DFT results

Task: estimate the r2SCAN+rVV10 result for the reaction Ga (adatom) + Si (top layer) → Ga (top layer) + Si (adatom) (incorporation of an adatom) on clean Si(001)-2x1 with its in-plane lattice constant changed by −3.0% (lateral cell area of 2.22 nm²).
Answer: ⟨r⟩ of the Ga–host bonds with Ga in the adatom position 2.58 Å and average Ga–substrate bond length for Ga incorporated in the top layer 2.36 Å